First-principles data

Ti4Ni4In2BiSb [I-4] by r2SCAN+rVV10 (remark: doubtful) => mean electron mass 0.77 m_e
monoclinic Y₄Te₃S₄ [C2/m] by DFT (r2SCAN) => mean electron mass 0.38 m_e
orthorhombic SnSi₅C₆ [C222] by DFT (PBEsol) => mean electron mass 0.32 m_e
monoclinic Zn₂Cd₂STe₃ [C2] by DFT (PBEsol) => mean electron mass 0.08 m_e
cubic MgTiIrGa [F-43m] by DFT (PBEsol) => mean electron mass 0.90 m_e
SnPbZn2SeTe3 [Pm] by BEEF-vdW (remark: doubtful) => mean electron mass 0.10 m_e
monoclinic Mg₂SiGeO₆ [C2/m] by DFT (PBEsol) => mean electron mass 0.35 m_e
orthorhombic CsRbO₂ [Imm2] by DFT (r2SCAN) => mean electron mass 0.61 m_e
tetragonal LiGaSe₂ [I-42d] by DFT (PBEsol) => mean electron mass 0.23 m_e
orthorhombic ScTiNO₂ [I2₁2₁2₁] by HISS => mean electron mass 0.68 m_e
rhombohedral CdGa₄P₄Te [R3m] by DFT (r2SCAN) => mean electron mass 0.14 m_e
monoclinic HSbS₂ [C2/m] by DFT-LDA => mean electron mass 0.34 m_e
monoclinic Ba₅Sb₂P₂ [Cc] by r2SCAN+rVV10 (remark: doubtful) => mean electron mass 1.58 m_e
monoclinic CaZn₃W₄O₁₆ [P2] by DFT (PBEsol) (remark: doubtful: two programs disagree under PBEsol) => mean electron mass 2.05 m_e
trigonal SrGe₂Se₃ [P-3m1] by DFT-LDA => mean electron mass 0.17 m_e
rhombohedral LiLaS₂ [R3m] by DFT (PBEsol) => mean electron mass 0.93 m_e
LiSrBi [P63/mmc] by SOGGA11 => mean electron mass 0.13 m_e
Cs3AsS3 [R3m] by DFT (r2SCAN) => mean electron mass 0.63 m_e
orthorhombic RbKNa₂SeS [Imm2] by DFT (r2SCAN) => mean electron mass 0.29 m_e
trigonal Sc₂H₂IBr₃ [P3m1] by DFT (r2SCAN) => mean electron mass 1.60 m_e
CdHg2Zn3Te6 [P3m1] by DFT (r2SCAN) => mean electron mass 0.05 m_e
monoclinic B₄N₃P [Cm] by GLLB-SC => mean electron mass 0.37 m_e
CaZnBr2 [R-3m] by MS-PBEl (remark: doubtful: it relaxed to a cell whose proportions differ from the given one's by over 8%) => mean electron mass 0.59 m_e
tetragonal CaHfN₂ [P4/nmm] by DFT-LDA (remark: doubtful) => mean electron mass 0.33 m_e